Crystal  Space group  Functional  Average volume per atom [A^3/atom]
ordered Cd₀.₂₅Hg₀.₂₅Zn₀.₅S  P3m1  MACE-MPA-0 (machine-learned potential)  23.3